Computed values

Sr₃Hf₂SnO₉ in P3̄m1, -1.6% equibiaxial strain in (0001) by GGA-PBEsol → out-of-plane strain normal to (0001) 1.365 %
Cd4Zn2S3Se3 in P3m1, -0.75% biaxial strain in the (0001) plane by GGA-PBE → out-of-plane strain normal to (0001) 0.553 %